First-principles data

r²SCAN+rVV10 predicts that AlGaZnTe3Se (P1) has an elastic stiffness C11 of 58.9 GPa, an elastic stiffness C12 of 27.5 GPa, an elastic stiffness C13 of 30.7 GPa, an elastic stiffness C22 of 57.1 GPa, an elastic stiffness C23 of 30.5 GPa and an elastic stiffness C33 of 60.6 GPa. r2SCAN gives Fe5Ir7 (Cmmm) a calculated band gap of 0.00 eV.